Computed values

BaAg2GaSe4 [I-42m, #121] | PET-OMAD-S (machine-learned potential) | minimum optical phonon frequency ω_min at the Γ point (imaginary modes negative): -47.77 1/cm
MgNdNi2P2 [P-3m1] | r2SCAN (remark: doubtful: it relaxed to a cell whose proportions differ from the given one's by over 8%) | minimum optical phonon frequency ω_min at the Γ point (imaginary modes negative): 65.33 1/cm
Ti2SiWC4 [P3m1, #156] | MACE-MPA-0 (machine-learned potential) | minimum optical phonon frequency ω_min at the Γ point (imaginary modes negative): 37.08 1/cm
CuNiSn [P-62m, #189] | MACE-MPA-0 (machine-learned potential) | minimum optical phonon frequency ω_min at the Γ point (imaginary modes negative): 27.13 1/cm
Ir2PbGa2 [P6_3/mmc, #194] | HSE06 | minimum optical phonon frequency ω_min at the Γ point (imaginary modes negative): 56.18 1/cm
Ba3ScO [Pm-3m, #221] | MACE-MPA-0 (machine-learned potential) | minimum optical phonon frequency ω_min at the Γ point (imaginary modes negative): 60.88 1/cm
In3BN4 [P-6m2, #187] | PET-OMAD-S (machine-learned potential) | minimum optical phonon frequency ω_min at the Γ point (imaginary modes negative): -405.4 1/cm
Cd2GeO4 [Pbam, #55] | PBEsol | minimum optical phonon frequency ω_min at the Γ point (imaginary modes negative): 78.78 1/cm
Ti4GaC2O [P-6m2, #187] | PBEsol | minimum optical phonon frequency ω_min at the Γ point (imaginary modes negative): 107.5 1/cm
Ba2UCuS6 [Fm-3m, #225] | SevenNet-l3i5 (machine-learned potential) | minimum optical phonon frequency ω_min at the Γ point (imaginary modes negative): -57.55 1/cm
InB3P2Sb2 [Cmm2, #35] | MACE-MPA-0 (machine-learned potential) (remark: doubtful: it relaxed to a cell whose proportions differ from the given one's by over 8%) | minimum optical phonon frequency ω_min at the Γ point (imaginary modes negative): 44.83 1/cm
Co3Ga2B2 [Cmmm, #65] | MACE-MPA-0 (machine-learned potential) | minimum optical phonon frequency ω_min at the Γ point (imaginary modes negative): 81.02 1/cm